Simulation summary

When an H atom (neighbours Zn at 1.80 Å (which has 3 O), In at 1.92 Å (5 O); nearest O at 2.60 and 2.62 Å) at an O vacancy holding one H (charge +1; as H on metal; the missing O was bonded to 1 In, 1 Ga and 2 Zn; nearest metals Zn at 2.1 Å, Ga at 2.1 Å, In at 2.1 Å, Zn at 2.3 Å and Zn at 3.3 Å) in InGaZnO4 in the amorphous phase is calculated with LAK on r2SCAN geometries (remark: such values missed their lab check, which had only other elements; a learned potential made the glass), the ²H quadrupolar coupling constant (C_Q) is 0.050 MHz and the asymmetry parameter η of the electric field gradient tensor is 0.29.